Simulation summary

Q: What does optB86b-vdW give for the delta′-Ti2N(001) surface (11.0-Å-thick slab)?
A: The density of states N(E) averaged over approximately EF ± 0.2 eV is 0.610 states/eV per atom.

Task: estimate the PBE result for the orthorhombic MoIrO5(110) surface [No. 38] (6.8-Å-thick slab).
Answer: density of states N(E) averaged over approximately EF ± 0.2 eV 0.338 states/eV per atom

Q: What does WC give for bcc Nb?
A: The density of states N(E) averaged over approximately EF ± 0.2 eV is 1.493 states/eV per atom and the mean magnitude of the group velocity on the Fermi surface is 5.702 10⁵ m/s.

Task: estimate the PBEsol result for the (11-20) surface of Cu2SnBi [P-6m2] (8.5 Å film) (remark: doubtful).
Answer: density of states N(E) averaged over approximately EF ± 0.2 eV 0.365 states/eV per atom